1. Ca7CuZn8O16 (P21, monoclinic): r2SCANh calculated band gap 2.87 eV
2. Ti3W2Si3 (P63/mcm): r2SCAN density 8.19 g/cm³, energy above competing phases 63 meV/atom, cohesive energy 6.09 eV/atom, states at Fermi level 0.46 per eV per atom
3. GaIrV2O8 (Pnnm, orthorhombic): r2SCAN+U calculated least direct gap 1.64 eV
4. YZn3P3 (P63/mmc), (20-21) surface: r2SCAN (remark: may be polar) surface energy 0.84 J/m²
5. LiAsF6 (R-3, rhombohedral): r2SCAN hole self-trapping energy 1.86 eV, depth of the self-trapped hole's level 4.66 eV, hole hopping barrier 0.20 eV
6. Cd2ZnBeTe4 (I-4): PBEsol calculated least direct gap 1.38 eV
7. Mn5Ga2B2 (Cmce, orthorhombic), neutral vacancy on the Ga sublattice (V_Ga): r2SCAN change of the net moment by a vacancy 0.28 μB
8. Ca8PtGe15O40 (Cm, monoclinic): r2SCANh calculated band gap 2.69 eV
9. K2TaNbO6 (Pm, monoclinic), NSP calculation: HSE06 formation energy -2.67 eV per atom
10. Tl3Zr4Te5 (P-6m2, hexagonal), NSP calculation: r2SCAN+rVV10 density 8.31 g/cm³, cohesive energy 4.39 eV/atom, states at Fermi level 0.579 per eV per atom
11. Ba3Ge4Te (I4/mcm, tetragonal): r2SCAN electronic permittivity by r2SCAN 9.88
12. Zn3BeTe4 (P3m1, trigonal): DD-r2SCANH with spin-orbit coupling excess of the least direct gap over the band gap by DD-r2SCANH 0.05 eV